Computed values

At the BEEF-vdW on rev-vdW-DF2 geometries level, an ordered monolayer of the phosphonic acid C6H2F5O3P (R-PO(OH)2 → RPO3H* + ½ H2, R = pentafluorophenyl) on bare NiAl(110) (3.46 molecules per nm², 2 per cell) (remark: this kind of calculation missed its lab check; such changes were mostly too negative) shows a change in work function on coating of -0.28 eV.

According to rev-vdW-DF2, an ordered monolayer of the thiol C10H5F17S (R-SH → RS* + H*, R = 1H,1H,2H,2H-perfluorodecyl, H* on a surface anion) on bare rutile GeO2(110) (3.74 molecules per nm², 2 per cell) (remark: this kind of calculation missed its lab check; sensitive to the slab's thickness; such changes were mostly too negative) has a change in work function on coating (the step in the vacuum level, with no band bending) of -0.48 eV.

At the optB88-vdW on rev-vdW-DF2 geometries level, an ordered monolayer of the sulfonic acid C8H18O3S (R-SO3H → RSO3* + ½ H2, R = octyl) on bare RuAl(110) (3.99 molecules per nm², 1 per cell) (remark: this kind of calculation missed its lab check; r2SCAN+rVV10's magnetism here may be an artefact; such changes were mostly too negative; noisy by about 0.05 eV) shows a change in work function on coating of -0.60 eV.

According to optB88-vdW on rev-vdW-DF2 geometries, an ordered monolayer of the carboxylic acid C9H18O2 (R-COOH → RCOO* + ½ H2, R = octyl) on pristine Nb(110) (coverage 5.21 molecules nm⁻², 2 per surface cell) (remark: this kind of calculation missed its lab check; such changes were mostly too negative; noisy by about 0.05 eV; a carboxylate has bent over, and binds through its carbon too) has a change in work function on coating of -1.10 eV.